Crystal	Space group	Functional	Remark	Formation energy [eV/atom]
rhombohedral ordered HfGa₀.₅Al₁.₅	R3̄m	PET-MAD-S 1.6 (machine-learned potential)	-	-0.49
cubic AlNiFeTa	F4̄3m	HSE06	-	-0.33
tetragonal ordered In₀.₇₅Ga₀.₂₅N	I4̄2m	HSE06	doubtful: it includes the strain energy of another functional's geometry	-0.05
monoclinic Mg₂Si₂P₃Sb	C2	r2SCAN+rVV10	doubtful: it includes the strain energy of another functional's geometry	-0.38
rhombohedral Ga₆BAs₇	R3m	N12	-	-0.20
rhombohedral LiSbTe₂	R3̄m	PET-OMat-S (machine-learned potential)	-	-0.45
orthorhombic Cd₂PbS₃	Imm2	MS1	-	-0.51
orthorhombic Pt₅Ru	Cmmm	PBEsol	-	0.02